Formula  Symmetry  System  Theory  Remark  Result
zincblende BN  -  interstitial H atom, charge state -1  r²SCAN + T-matrix  not checked against measurements; the defect's scattering is probably a little low; a weak resonance can come from the cell's size  resonance frequency for phonon scattering 10 THz
Zr-doped o-HfO2 (Pca2₁) at 50% of the cation sites, with the dopants layered in successive adjacent cation planes perpendicular to a  -  stress-free conditions, Hf16Zr16O64 computational cell, concerted polarization reversal of the whole cell via the tetragonal state  PBEsol  not checked against measurements  polarization reversal barrier 58.4 meV per formula unit; relative energy of the reversed state (initial state = 0, dopants not redistributed) 0.0 meV per formula unit; spontaneous polarisation along c, taken as half the switched charge 54.6 μC/cm2
substrate-free film of 10 cation planes cut parallel to (110) from a halite-type GaN crystal (Fm-3m)  -  bare surfaces  one-shot HSE06 on r²SCAN+rVV10 orbitals and geometries  not checked against measurements; it may have no barrier to the lower form; only metastable; the k-mesh can miss a band edge  E_vac − E_VBM averaged over both surfaces 5.50 eV; electron affinity averaged over both surfaces 4.34 eV; calculated Eg (counting any surface states) 1.16 eV
adsorbed CH3CH(CH3)CH3 on Ru(10-15)  -  -  rev-vdW-DF2  this method missed its lab check  binding energy to the surface (negative if bound) -0.74 eV; ΔEf [CH4(g)/H2(g) reference] 1.16 eV
gas-phase dissociative electron attachment e⁻ + SiH3(NEtMe) → SiH2(NEtMe)⁻ + H  -  -  PBE0-D3(BJ)//ωB97X-D3(BJ)  not checked against measurements  thermochemical threshold Eth(0 K) 2.55 eV
α-PbO2-type SnO2  -  stress-free, space group Pbcn  r²SCAN+rVV10  not checked against measurements; the α-PbO2-type cell's phonons weren't tested  avg. bond distance for Sn 2.063 Å; Sn effective coordination number 6
ferroelectric orthorhombic HfO2  -  native O interstitial, charge +1, spin 1/2, about C1 symmetry, nucleus: O with 1 O at 1.32 Å and 2 Hf at 2.14 to 2.19 Å, part of the defect and with the most spin  HSE06  this charge is never the stable one; the electron may be partly the host's own  ¹⁷O A_iso -44.3 MHz; anisotropic ¹⁷O hyperfine coupling constant b (A∥ = a + 2b) -89.9 MHz; atomic spin population (Voronoi partitioning) 0.493 electrons; s-projected spin magnetization within the atom's PAW sphere 0.008 electrons; p-orbital spin population in the atom's PAW sphere 0.428 electrons
triclinic ordered GeSe0.75S0.25  No. 2  Cl substitutional on Se, ordered alloy, Wyckoff position 2i, coordinated by 3 Ge at an average distance of 2.56 Å  r²SCAN+rVV10  -  d_min(Cl–Ge), q = +1 2.51 Å; off-center displacement of Cl (charge state +1) 0.18 Å; d_min(Cl–Ge), q = -1 2.40 Å; off-center displacement of Cl (charge state -1) 0.23 Å
electron-induced heterolytic cleavage SiHClI2 → SiClI2⁺ + H⁻ in the gas phase  -  -  B2GP-PLYP-D3(BJ)//ωB97X-D3(BJ)  not checked against measurements  thermochemical threshold Eth(0 K) 10.36 eV
a-In–Ga–Zn–O with cation ratio In:Ga:Zn = 5:1:3  -  Zn atom (bonded to 4 O; 3.24 Å from the defect) at an O vacancy holding two H (charge 0; as two H on metals; the missing O was bonded to 2 In and 1 Zn; nearest metals In at 2.1 Å, In at 2.1 Å, Zn at 2.2 Å, In at 3.2 Å and Zn at 3.2 Å)  r2SCAN  such values missed their lab check; a learned potential made the glass  ⁶⁷Zn quadrupolar coupling constant C_Q -19.8 MHz; EFG tensor asymmetry 0.51
adsorbed BH2N(CH3)2 on Mo(111)  -  -  detailed balance with unit sticking on optB88-vdW//rev-vdW-DF2  the same calculation in rev-vdW-DF2 missed its lab check on binding energies  log10(kd/s⁻¹) for desorption at 200 °C -1.4; log10(kd/s⁻¹) for desorption at 300 °C 1.9; log10(kd/s⁻¹) for desorption at 400 °C 4.2
As dangling bond (backed by two Ga) with added H near the interface of Al2O3 on As-terminated GaAs(001)  -  0.7 Å deep in GaAs, interface 1, top As-terminated GaAs(001)/Al2O3 interface  HISS  one site in one model; a lower structure may be missing; not checked against measurements  energy gain on capture of a free H atom (positive if bound) without change of the charge state 0 2.92 eV; binding energy (BE) relative to gas-phase atomic H (EF − E_VBM = 0 in GaAs, positive means bound) 1.71 eV; H binding energy Eb (free-atom reference, positive if bound, EF at GaAs midgap) 2.52 eV; binding energy relative to an isolated H atom with the Fermi level at the conduction band minimum of GaAs (positive = bound) 2.15 eV
hafnon (HfSiO4)  -  Ta substitutional on Hf, atoms exchanged with reservoirs of the pure elements  HSE06  a hybrid suits this metal reservoir poorly; not checked against measurements  formation energy with the Fermi level at midgap 2.67 eV; lowest-formation-energy charge state at midgap 1 e; ΔEf(q = +1) with the Fermi energy at the VBM -0.94 eV; ΔEf(q = 0) with the Fermi energy at the VBM 3.84 eV; ΔEf(q = -1) with the Fermi energy at the VBM 10.28 eV
α-cristobalite SiO2(101) with 4.9 single silanols per nm²  -  band of the Si-O stretch of OH bonded to Si (mixed with the motion of the slab's own bonds; bend of OH bonded to Si; 3 modes per cell) at the reacting site after the step Hf-O-H* + HfCl4 → Hf-O-HfCl3* + HCl (earlier: HfCl4 binds at O-H and loses Cl as HCl, then H2O replaces the grafted group's Cl with OH, releasing HCl (three times)), 1.6 nm² cell  PBEsol  not checked against measurements; the product may have lower forms  IR intensity per cell with the field normal to the surface 29 km/mol
wurtzite BeO  -  interstitial B atom, atoms exchanged with reservoirs of the pure elements  HSE06  a lower state may be missing; the guest may have taken a host atom's site; not checked against measurements  ΔEf(q = +3) with the Fermi energy at the VBM -5.74 eV
rhenium in place of an tantalum atom in amorphous Ta36Si14N50  -  site-averaged  RPBE on r²SCAN geometries  not checked against measurements; a learned potential made the glass; only 1 site gave a value  E_sub with μ_Re and μ_Ta set to the bulk elements 1.13 eV
adsorbed SiCl on the (111) surface of rhodium  -  simulation cell of 1.01 nm² in the surface plane  RPBE//rev-vdW-DF2  -  mean formation energy per adsorbate at 7.9 per nm², referenced to SiH4(g), HCl(g) and H2(g) -2.11 eV; mean formation energy per adsorbate at 8.9 per nm², referenced to SiH4(g), HCl(g) and H2(g) -1.91 eV; mean formation energy per adsorbate at 9.9 per nm², referenced to SiH4(g), HCl(g) and H2(g) -1.61 eV
cubic RuAl  No. 221  substitutional Ti on the Al site at the [001](110) unstable stacking fault  RPBE on r²SCAN geometries  not checked against measurements; the reference site may not be converged; the straight path's top, though a path that relaxes sideways is lower  E_seg at the site nearest the fault plane, negative for binding 0.479 eV; minimum segregation energy among sites near the fault, negative if attractive -0.012 eV
HfO2 in the tetragonal P42/nmc structure with V replacing 3.12% of the cations and N replacing 1.56% of the anions  -  σ = 0, single SQS configuration, Hf31VO63N  LDA  not checked against measurements; the tetragonal cell is distorted, and is tetragonal only on average  average high-frequency dielectric constant ε∞ 5.27
the gas-phase reaction Nb(nPr)Cl4 → NbCl4 + nPr  -  -  r²SCAN-D4//PBE0-D3(BJ)  not checked against measurements  bond dissociation enthalpy, ΔH_298 151.8 kJ/mol
clean GaAs(110) surface  -  O atom (bonded to C, and to Ga of the surface) of intact adsorbed acetic acid, surface coverage 0.74 nm⁻²  r²SCAN ΔSCF on r²SCAN+rVV10 geometries  its lab check passed, but had no case like this; less sure, as electrons probably drifted into a level that the hole pulls down  O 1s core-electron binding energy (CEBE) from the adsorbate-free substrate's vacuum level on a scale anchored to one measured line 537.90 eV
wurtzite-type AlN with scandium substituted on 8.33% of the cation sites  -  (0001) film, biaxial strain ε = +3%, one quasi-random cation arrangement in an Al44Sc4N48 cell  r²SCAN+rVV10  -  cell volume normalised by the number of cation sites 22.08 Å^3; c/a ratio 1.505; ū (cell-averaged internal parameter) 0.3949; average in-plane stress (positive = tensile, negative = compressive) 11.6 GPa
the gas-phase dissociation WH2F3 → WHF3 + H  -  -  ωB97M-V//ωB97X-D3(BJ)  not checked against measurements  BDE at 0 K 2.11 eV
gaseous Ni(allyl)2⁻  -  doublet, anion of: bis(allyl)nickel  ωB97X-D3(BJ)  -  smallest nickel–carbon internuclear separation (central atom to ligand) 1.984 Å; max. central atom-ligand distance d(Ni-C) 2.201 Å; allyl-Ni-allyl angle 166 degrees
cubic ordered Si0.5Ge0.5  No. 216  PKA on the Ge sublattice, 4-fold coordinated by Si, 144 atoms in the cell, 0 K, knock-on direction ≈3° from [100] and 52° from an outward bond vector, Si atom 4.2 Å ahead and 1.8 Å off that line, one run with recoil energy 17.2 eV  HSE06 on r²SCAN geometries  not checked against measurements  maximum potential energy along the trajectory relative to the perfect crystal 15.17 eV
rocksalt MgO  -  C substitutional on O, charge +2, spin 1, about C2v symmetry  PBEsol on HSE06 geometries  this charge is never the stable one  total net spin on carbon atoms 1.24 electrons; total net spin on magnesium atoms 0.24 electrons; total net spin on oxygen atoms 0.51 electrons
interstitial H in amorphous In-Ga-Zn-O with an In:Ga:Zn atomic ratio of 2:2:1  -  arithmetic mean of 5 sites, each with 1 In and 1 Ga adjacent to the hydroxyl group's O atom  HSE06  a learned potential made the glass; not checked against measurements  lowest barrier for a single proton hop to another O in the +1 charge state 0.68 eV
YF3(010)  -  reaction YCl3* → Y vacancy + YCl3(g) at a top Y atom (originally bonded to 8 F), 1.66 nm² cell  RPBE//r²SCAN+rVV10  not checked against measurements  desorption energy of the etching product 2.78 eV
Ir(111) (clean surface)  -  B atom (in BCl2; bonded to 2 Cl, and to 2 Ir of the surface) of the adsorbed product of the step BCl3 → BCl2* + Cl*, surface coverage 0.98 nm⁻²  RPBE ΔSCF on r²SCAN+rVV10 geometries  its lab check passed, but had no case like this; the product may have lower forms  B 1s binding energy (referenced to the Fermi level, calibrated to one measured line) 190.23 eV
an adlayer of Al(CH3) on Al/Rh-terminated RhAl(110)  -  1.01 nm² cell  rev-vdW-DF2  at best metastable in rev-vdW-DF2  work function at a coverage of 9.9 per nm² 3.86 eV
InGaZnO4 in the amorphous phase  -  In atom (bonded to 6 O; 2.60 Å from the defect) at interstitial H (charge +1; as a hydroxyl; nearest metals In at 2.6 Å, In at 2.7 Å, Ga at 3.0 Å, Ga at 3.0 Å and Zn at 3.4 Å)  HSE06 on r²SCAN geometries  such values missed their lab check, which had only other elements; a learned potential made the glass  nuclear quadrupole interaction constant C_Q(¹¹⁵In) -242 MHz
Mg and Si co-doped wurtzite GaN (16.7% and 16.7% of cation sites, respectively)  -  (0001) film, biaxial strain ε = +2%, one quasi-random cation arrangement in a Ga32Mg8Si8N48 cell  LDA  the same calculation in r2SCAN+rVV10 missed its lab check  in-plane optical dielectric constant (perpendicular to c) 5.46; ε∞ (E ∥ c) 5.53